Computed values

Sn$_3$K$_4$Se$_8$(100) slab (space group Ccce)
functional: r²SCAN+rVV10
ionization potential: 5.85 eV

cubic cadmium sulphide (space group F$\bar{4}$3m)
functional: a search for surface states (r²SCAN)
theoretical reach of empty surface states into the gap: 0.00 eV
theoretical reach of filled surface states into the gap: 0.01 eV
theoretical part of the gap that surface states fill: 0.01 eV

Ta$_2$FeS$_6$(010) slab (space group Cm), spin polarisation off
functional: r²SCAN+rVV10
surface energy: 1.26 J/m²

Ta5Pd2 (space group I4/mmm), (001) surface
functional: PET-MAD, on structures that it relaxed and DFT didn't
remark: on (001), C next to Pd, H to Pd and Ta
energy of CH4's fragments side by side by a learned potential, which relaxed the structures: 0.05 eV

Rh$_4$Ce$_3$(11$\bar{2}$0) slab (space group R$\bar{3}$)
functional: DFT-r2SCAN
work function: 3.54 eV

V$_2$Cd$_2$RaO$_8$ (space group I4$_1$/acd)
functional: r²SCAN+U
volume: 14.7 Å³ per atom

Mo$_2$Hg$_3$O$_9$ (space group P2$_1$/m)
functional: DFT-HSE06
theoretical least direct gap: 3.71 eV
density: 5.22 g/cm³
energy above competing phases: 8 meV/atom

InPtSc (space group P$\bar{6}$2m)
functional: r²SCAN+rVV10
elongation of the equilibrium shape: 1
flatness of the equilibrium shape: 1.164
share of the equilibrium shape on its main form of face: 41 %
mean surface energy of the equilibrium shape: 1.57 J/m²
formation energy of a 5 nm particle: -0.789 eV per atom
sphericity of the equilibrium shape: 0.97